When B in place of one Si atom in the top plane of the Si-terminated MnP-type RhSi(011) surface (axes b < a < c) is calculated with rev-vdW-DF2 (remark: this method missed its lab check on pure metals), the substitution energy (B taken from gaseous BH3 minus 3/2 H2, Si returned to solid Si) is 0.26 eV and the segregation energy (from the like site 4.2 Å deep, negative if this site is favored) is -0.53 eV.
We ran LAK on r2SCAN geometries on an O atom (bonded to 2 Ga and 1 Zn at 1.83 to 1.98 Å) in amorphous In-Ga-Zn-O (In:Ga:Zn = 1:3:2) (non-defective cell, melt-quench realization 5) (remark: such values missed their lab check; a learned potential made the glass) and found that its quadrupole coupling C_Q of ¹⁷O is 4.71 MHz.
When the reaction Al(CH3CH(CH2)CH3)2(acac)* → Al(CH3CH(CH2)CH3)(acac)* + CH3CH(CH2)CH3* on Al/Co-terminated CoAl(110) (acac: acetylacetonate) is calculated with r2SCAN+rVV10//rev-vdW-DF2 (remark: the same calculation in rev-vdW-DF2 missed its lab check; the program warned about an electronic state; an earlier saddle may be higher; the slab's lower magnetic state isn't used), the activation barrier from the adsorbed reactant is 0.71 eV and the energy of the transition state relative to the gas-phase reactant is -1.65 eV.
We ran rev-vdW-DF2 on tetragonal WSi$_{2}$ (remark: not checked against measurements) and found that its harmonic free energy of formation at 200 °C is -0.287 eV/atom, its harmonic free energy of formation at 300 °C is -0.285 eV/atom and its harmonic free energy of formation at 400 °C is -0.283 eV/atom.
When a surface Al atom (bonded to 4 O and F, and to F of the adsorbate; 1.7 Å below the adsorbate-free surface's top heavy atom) beside intact adsorbed XeF2 on am-Al$_{2}$O$_{3}$ with a surface F concentration of 7.2 at./nm² (surface concentration Γ = 0.90 nm⁻²) is calculated with PBEsol ΔSCF on r2SCAN+rVV10 geometries (remark: its lab check passed, but had no case like this; one small patch, and a learned potential made the glass; the surface is metastable, as it has a lower form; at best metastable, as a reacted form is lower), the core-level Al 2p3/2 binding-energy shift (relative to the substrate's own line) is 0.69 eV.
When the transition state for diffusion of H into the Pt(111) surface (2.1 H atoms/nm², between its most stable site on the surface and that up to 2.15 Å deep) is calculated with rev-vdW-DF2, the height of H above the clean surface's top atoms is -1.01 Å, the distance from H to the nearest Pt is 1.69 Å and the Bader charge of H is 0.07 e.
When the reaction Hf-O + H2O → Hf-OH + H-O of one molecule with one Hf-O bond in HfO$_{2}$ (amorphous) (at the TS geometry, for one 2.48 Å bond chosen as representative, with 7 O around the Hf under attack and 3 Hf around the leaving O, at 96° and 138° to the bond) is calculated with r2SCAN+rVV10 (remark: a learned potential made the glass; other bonds change too), the Bader charge of the attacked Hf is 2.60 e, the Bader charge of the leaving O is -1.36 e, the Bader charge of the molecule's O is -1.34 e and the Bader charge of the transferred H is 0.63 e.
When the etch step (*Si)SiCl3 + *Si-Cl → *Si-*Si + SiCl4(g), where the two that stay were already bonded before the step (SiCl4 leaving, with a neighbour's Cl; once the site has reacted with 2 HCl) on mono-Cl-terminated Si(100)-(2×1) (one Cl bonded to each dimer atom) (A = 1.18 nm² per surface cell) is calculated with HSE06-D3(BJ)//r2SCAN+rVV10 with a CCSD(T) cluster correction (remark: r2SCAN+rVV10 missed its lab check on barriers; includes the strain of a crowded layer), the activation barrier is 1.68 eV and the reverse barrier (from the adsorbed products) is 0.94 eV.
When B substituting for Ga in zinc indium gallium oxide (ZnInGaO$_{4}$) (R3m) (ordered structure, neutral charge state, defect concentration 1×10²⁰ cm⁻³) is calculated with PBEsol (partly with r2SCAN force constants) + T-matrix and Boltzmann transport (remark: the same calculation in r2SCAN missed its lab check; the real, disordered material conducts heat much less well), the mean phonon-defect scattering rate (0.5 THz) is 0.026 ns⁻¹, the mean phonon-defect scattering rate (1 THz) is 0.33 ns⁻¹, the mean phonon-defect scattering rate (1.5 THz) is 2.0 ns⁻¹, the mean phonon-defect scattering rate (2 THz) is 12 ns⁻¹, the mean phonon-defect scattering rate (3 THz) is 59 ns⁻¹ and the mean phonon-defect scattering rate (4 THz) is 78 ns⁻¹.
When the 180° DW on (10-10) in wurtzite-type Al$_{0.750}$Sc$_{0.250}$N (IDB* boundary (zigzag), random-alloy model with 216 sites, one configuration only) is calculated with PBEsol on r2SCAN+rVV10 geometries (remark: not checked against measurements), the wall energy is 157 mJ/m² and the mean barrier for the wall to move one step, held flat is 347 mJ/m².
When the gas-phase dissociative ionization e⁻ + InMeCl2 → InMeCl⁺ + Cl + 2 e⁻ is calculated with B2GP-PLYP-D3(BJ)//ωB97X-D3(BJ) (remark: not checked against measurements), the thermochemical threshold energy at 0 K is 10.80 eV.
When B on Ga's site in wurtzite GaN (P63mc) (neutral, 1e20 defects/cm³, averaged over directions) is calculated with HSE06 (partly with r2SCAN force constants) + T-matrix and Boltzmann transport (remark: the same calculation in r2SCAN missed its lab check; from a small supercell, whose images affect the defect strongly), the lattice thermal conductivity at 300 K (free paths limited by boundaries to 20 nm) is 17.4 W/(m K), the lattice thermal conductivity at 300 K (free paths limited by boundaries to 100 nm) is 41.0 W/(m K) and the lattice thermal conductivity at 300 K (free paths limited by boundaries to 1000 nm) is 87.0 W/(m K).